Simulation summary

MFM capacitor at V = 0 (film: Pca21 Hf$_{0.5}$Zr$_{0.5}$O$_2$ (001), both electrodes: TaN (111) with Ta termination), 8 cation planes thick, ordered alloy, rock-salt TaN strained to fit the film, abrupt single-domain model, polarization counted from cubic fluorite, with 1/2 H added for each outermost cation at its top interface, polarized away from the top interface, at the interface that the polarization points away from; r2SCAN+rVV10 (remark: not checked against measurements); interfacial H–Ta contact density (H in the film, Ta in the electrode): 5.0 per nm²; shortest H(film)–Ta(electrode) distance: 1.82 angstrom; mean separation of film H and electrode Ta atoms in contact across the interface: 1.94 angstrom; interfacial O–Ta contact density (O in the film, Ta in the electrode): 22.7 per nm²; shortest O(film)–Ta(electrode) distance: 2.11 angstrom; mean separation of film O and electrode Ta atoms in contact across the interface: 2.18 angstrom